compound, system, theory, remark, ¹⁷O quadrupolar coupling constant C_Q [MHz]
amorphous phase of In-Ga-Zn-O with 1:1:4 cation stoichiometry, "O atom (bonded to 4 Zn; 2.78 Å from the defect) at an O vacancy holding one H (charge -1; as H on metal; the missing O was bonded to 1 In, 1 Ga and 2 Zn; nearest metals Ga at 1.9 Å, Zn at 2.1 Å, In at 2.4 Å, Zn at 2.6 Å and In at 3.3 Å)", LAK on r2SCAN geometries, "such values missed their lab check; a learned potential made the glass; it may ionize in a larger cell; metals trap two of the electrons, and in HSE06 such forms are almost never as stable as charge +1", 2.73
amorphous In-Zn oxide (In:Zn = 1:3), "O atom (bonded to 4 Zn; 1.59 Å from the defect) at interstitial H (charge -1; as a hydroxyl; nearest metals Zn at 2.2 Å, Zn at 2.4 Å, Zn at 2.5 Å, Zn at 2.5 Å and Zn at 2.6 Å)", LAK on r2SCAN geometries, "such values missed their lab check; a learned potential made the glass; it may ionize in a larger cell; metals trap two of the electrons, and in HSE06 such forms are almost never as stable as charge +1", -1.18